Computed values

| formula | space group | case | method | remark | result |
|---|---|---|---|---|---|
| the reaction RuCl2(CO)3* + AlH2* → RuCl(CO)3* + AlH2Cl* on Al-terminated RuAl(100) | - | - | RPBE//rev-vdW-DF2 | only an estimate, as no saddle converged | activation barrier from the separately adsorbed reactants 0.82 eV |
| gas-phase dissociative ionization e⁻ + HtBu-amd → tBu-amd + H⁺ + 2 e⁻ | - | parent molecule: N,N'-di-tert-butylacetamidine | ωB97M-V//ωB97X-D3(BJ) | - | thermochemical threshold energy at 0 K 17.63 eV |
| single N-for-O substitution in a low-density model of amorphous InGaZnO4 at 5.53 g/cm³ | - | at an O site originally bonded to Ga at 1.88 Å, Zn at 1.99 Å, Ga at 2.02 Å, In at 2.31 Å | HSE | a learned potential made the glass; not checked against measurements, and a related check on crystals missed; one site in one model | transition level above valence band (+1/-1) 1.72 eV |
| gaseous Zn(SiMe3)⁺ | - | singlet, cation of: (trimethylsilyl)zinc | ωB97X-D3(BJ) | - | Zn-Si distance 2.574 Å |
| interstitial O2 in amorphous InGaZnO_x (In:Ga:Zn = 1:3:2) | - | mean of void-adjacent sites | HSE06 (relaxed in HSE06) | a learned potential made the glass; not checked against measurements, and a related check on crystals missed | effective correlation energy U 0.12 eV |
| B-doped Σ3 (112)[1-10] symmetric tilt grain boundary in bcc Mo | - | one segregated atom for every 0.73 nm² of boundary | r²SCAN | only its sign was checked against measurements | Rice-Wang change in the work of separation per solute atom (negative if embrittling) (solute at its most stable site on either fracture surface) -0.96 eV; change in the work of separation per area (solute at its most stable site on either fracture surface) -0.21 J/m² |
| Fd-3m Ge_(1−x)Sb_x with x = 0.463% (2.0×10²⁰ substitutional Sb atoms per cm³) | - | periodic dopants in charge state q = 0, undoped lattice parameters from r2SCAN, w/o SOC, CB edge taken as Ec(L) | LAK on r2SCAN geometries | the same calculation in HSE06 missed its lab check | rise of the absorption edge (undoped host with as many electrons in rigid bands) 0.170 eV; optical effective mass (undoped host with as many electrons in rigid bands) 0.152 m_e; unscreened plasma energy (undoped host with as many electrons in rigid bands) 1.36 eV |
| CoSi | P213 | - | RPBE on rescaled r2SCAN geometries | not checked against measurements | bulk ballistic conductance per area at 300 K (along [1-21]) 0.0762 ×10¹⁵ S/m² |
| Rh(CH2CHCH2)3* + H* -> Rh(CH2CHCH2)2* + CH3CHCH2* on Rh (111) | - | - | RPBE//rev-vdW-DF2 | this method puts whole depositions too far uphill | reaction energy (each species adsorbed separately) -1.45 eV |
| gaseous bis(tert-butylimido)bis(dimethylamido)molybdenum (Mo(NtBu)2(NMe2)2) | - | Mo atom (bonded to 4 N), free molecule | RPBE ΔSCF on r2SCAN+rVV10 geometries | its lab check passed, but lacked some of these elements; less sure for a transition metal in a compound | core-level Mo 3d5/2 binding-energy shift (relative to Mo bonded to 6 C in gaseous hexacarbonylmolybdenum) 0.16 eV |
| gas-phase reaction SnMe3(NHiPr) → SnHMe3 + HN=CMe2 | - | - | transition-state theory on ωB97M(2)//PBE0-D3(BJ) | not checked against measurements | log10 of the high-pressure rate constant in s⁻¹ (200 °C) -13.7; log10 of the high-pressure rate constant in s⁻¹ (300 °C) -8.9; log10 of the high-pressure rate constant in s⁻¹ (400 °C) -5.6 |
| crystalline germanium (Fd-3m) doped to 1.4×10²¹ cm⁻³ with substitutional silicon (3.12 atomic percent) | - | neutral impurities periodically arranged on sites of -43m symmetry, cell dimensions from r2SCAN for the undoped crystal | r²SCAN | not checked against measurements | mean nearest-neighbor distance of Si 2.420 Å; displacement of Si from the lattice site 0.00 Å; mean nearest-neighbor distance of the replaced atom in the undoped host 2.458 Å |
| gaseous AsMe2Cl | - | - | PBE0-D3(BJ) | - | dipole moment 2.72 D; HOMO energy -7.18 eV; calculated HOMO-LUMO gap 6.30 eV; zero-point energy 197.2 kJ/mol; standard entropy at 298 K 342 J/(mol K); harmonic wavenumber of the strongest infrared band 388 cm-1 |
| the gas-phase ion-pair formation e⁻ + Ti(NH2)(NMe2) → Ti(NH2)⁺ + NMe2⁻ + e⁻ | - | - | ωB97M-V//ωB97X-D3(BJ) | not checked against measurements; unsure, as CCSD(T) disagrees; a structure keeps a stray imaginary mode | thermochemical threshold energy at 0 K 9.16 eV |
| hydrogen-terminated Si0.5Ge0.5 (100) in the 2×1 reconstruction with singly capped dimer atoms | - | recoil ejection of SiH from the surface, recoil: 8.318 eV to whole SiH, direction: outward normal, Si-Ge bonds to surface: 3, depth of group's Si below highest atom: 1.47 Å, cell: 1.22 nm², temperature: 0 K, one trajectory | r2SCAN molecular dynamics | - | rise of the SiH (at 86.1 fs) 3.53 Å; rise of the SiH (at 107.34 fs) 4.00 Å; rise of the SiH (at 138.43 fs) 4.52 Å |
| one W atom on free-standing monolayer 1H-MoS2 with a vacancy of one Mo and three of its S neighbours (cut from the upper face) | - | where it lands from above, in a periodic sheet of 77 atoms | r2SCAN+rVV10 | - | highest filled level relative to the vacuum (on the atom's side) -5.83 eV; lowest empty level relative to the vacuum (on the atom's side) -5.32 eV |
| pristine Ru(0001) | - | (cyclopentadienyl)tris(dimethylamido)hafnium adsorbed on a full inhibitor layer of benzaldehyde (bound by benzaldehyde → C7H5O* + ½ H2; 2.5 per nm²), surface cell area 1.57 nm² | r2SCAN+rVV10 | - | shortest distance from the molecule's H to an inhibitor's O 2.32 Å; height of the precursor's Hf above the undisturbed layer's top heavy atom 0.7 Å; net Bader charge of the adsorbed molecule 0.02 e |
| Mo3S3Br | R-3 | at the r2SCAN equilibrium geometry | LAK + Boltzmann transport with a constant mean free path | not checked against measurements | transverse orbital magnetoresistance Δρ/ρ (averaged over three axes, with field times mean free path at 100 T nm) 1.3 %; transverse orbital magnetoresistance Δρ/ρ (averaged over three axes, with field times mean free path at 1000 T nm) 34 %; longitudinal orbital magnetoresistance Δρ/ρ (averaged over three axes, with field times mean free path at 100 T nm) 1.1 %; longitudinal orbital magnetoresistance Δρ/ρ (averaged over three axes, with field times mean free path at 1000 T nm) 24 % |
| isolated P⁰–Te⁰ atom pair | - | lowest state found, E(AB) − E(A) − E(B) | scalar-relativistic CCSD(T) | not checked against measurements | interaction energy (1.6 Å apart) 9.411 eV; interaction energy (1.8 Å apart) 1.305 eV; interaction energy (2 Å apart) -1.932 eV; interaction energy (2.2 Å apart) -2.861 eV |
| amorphous SiO2 with 4.1 OH per nm² | - | band of the O-H stretch of OH bonded to Si (2 modes per cell) at the reacting site before the step O-H* + SiMe3Cl → O-SiMe3* + HCl, 1.5 nm² cell | r2SCAN+rVV10 | such values missed their lab check in r2SCAN+rVV10; one small patch, and a learned potential made the glass | harmonic wavenumber (intensity-weighted mean) 3847 cm-1; anharmonic wavenumber (Morse estimate) 3662 cm-1; harmonic wavenumber with D in place of H 2801 cm-1 |
| gaseous AlMe(nPr) | - | name: methyl(propyl)aluminium | PBE0-D3(BJ)//ωB97X-D3(BJ) | - | adiabatic ionization energy 5.90 eV |
| GaP | - | magnesium substitutional on gallium, BTE-RTA, T = 300 K, q = -1, n_def = 1e20 cm⁻³, carrier-phonon scattering not included | r2SCAN + T-matrix and Boltzmann transport | this method missed its lab check on dopants that give free carriers; the defect's scattering is probably a little low | phonon frequency (below which 50% of the heat is carried) 1.8 THz; phonon mean free path (below which 50% of the heat is carried) 580 nm |
| wurtzite AlN co-doped with B (16.7% of cation sites) and Lu (16.7% of cation sites) | - | cell and ions relaxed to zero stress, single Al32B8Lu8N48 SQS cell | r2SCAN+rVV10 | - | static permittivity perpendicular to c (at fixed strain) 10.09; static permittivity along c (at fixed strain) 13.23 |
| gas-phase dissociative electron attachment e⁻ + WF5(OSiMe3) → WF5⁻ + OSiMe3 | - | - | r2SCAN-D4//ωB97X-D3(BJ) | not checked against measurements | thermochemical threshold energy at 0 K 2.75 eV |
| pristine MgO(100) | - | C atom (bonded to H and 2 C) of intact adsorbed acetylacetone (enol), θ = 0.71 nm⁻² | HSE06 ΔSCF on r2SCAN+rVV10 geometries | at best metastable, as a reacted form is lower; less sure, as electrons probably drifted into a level that the hole pulls down | core-level C 1s binding energy (from the vacuum level of the adsorbate-free surface, calibrated to one measured line) 290.04 eV |
| O(Hf)2 dangling-bond defect near the a-HfO2/ML-WS2 interface | - | z = 1.2 Å into amorphous HfO2, with z = 0 at interface 1 | TASK | one site in one model; one charge is only metastable; the same calculation in HSE06 missed its lab check | transition level above valence band of monolayer WS2 (0/-1) -0.21 eV |
| decomposition of surface-bound CH3C(O)O to surface-bound CH2C(O)O and hydrogen adatom on Ir(211) | - | - | optB88-vdW//rev-vdW-DF2 | not checked against measurements | reaction energy (each species adsorbed separately) 0.32 eV |
| gaseous HCS | - | name: thioformyl radical | B2GP-PLYP-D3(BJ)//ωB97X-D3(BJ) | not checked against measurements | vertical ionization energy 8.32 eV; adiabatic electron affinity 0.76 eV; anion vertical detachment energy 1.18 eV |
| cleavage of chlorine from surface-bound SiCl2, with SiCl and Cl both staying adsorbed, on NbSi2(10-12) terminated by silicon | - | - | optB88-vdW//rev-vdW-DF2 | the same calculation in rev-vdW-DF2 missed its lab check | activation barrier from the adsorbed reactant 0.31 eV; energy of the transition state relative to the gas-phase reactant -1.71 eV |
| α-As2Se3 | - | magnesium at an interstitial site | HSE | a further charge may be stable; a lower state may be missing; this method missed its lab check | highest stable charge 2 e; lowest stable charge 0.00 e |
| a-In–Ga–Zn–O with cation ratio In:Ga:Zn = 1:1:4 | - | O atom (bonded to 1 In, 1 Ga and 2 Zn; to 2 In and 2 Zn without the defect; 2.63 Å from the defect) at interstitial H (charge -1; as a hydroxyl; nearest metals Ga at 2.5 Å, In at 2.5 Å, In at 2.6 Å, In at 2.7 Å and Zn at 2.8 Å) | HSE06 on r2SCAN geometries | such values missed their lab check; a learned potential made the glass; it may ionize in a larger cell; metals trap two of the electrons, and in HSE06 such forms are almost never as stable as charge +1; includes a lasting rearrangement of the glass | quadrupole coupling C_Q of ¹⁷O -1.99 MHz |
| the reaction H2O* + Cl* → HCl* + OH* on Si-terminated tetragonal WSi2(112) | - | - | harmonic transition-state theory on r2SCAN+rVV10//rev-vdW-DF2 | the same calculation in rev-vdW-DF2 missed its lab check on barriers; a lower minimum lies just before the saddle | log10 of the forward rate constant in s⁻¹ (200 °C, per site at unit coverages) 9.5; log10 of the forward rate constant in s⁻¹ (300 °C, per site at unit coverages) 9.8; log10 of the forward rate constant in s⁻¹ (400 °C, per site at unit coverages) 10.1 |